Crystal	Symmetry	Case	measured	Functional	Remark	Result
1T-vanadium ditelluride	P-3m1	two-dimensional crystal, 1 layer thick	-	vdW-DF-C09	doubtful: it includes the strain energy of another functional's geometry	E_f -0.16 eV atom⁻¹
wurtzite CdS	P63mc	(11-20) surface, 8.2 Å film	CdS (P63mc): ionisation energy = 7.21 eV	HSE06@PBE	-	valence band maximum below the vacuum level 6.78 eV
SrMg2	P63/mmc	neutral strontium vacancy (VSr), 36-atom simulation cell	-	AM05	-	electronic DOS in a window of about ±0.4 eV centered on the Fermi energy 0.706 states/eV per atom
ilmenite-type LiNbO3	R-3	N substituting for O, 1 in 24	-	SevenNet-0 (machine-learned potential)	-	substitution energy 4.81 eV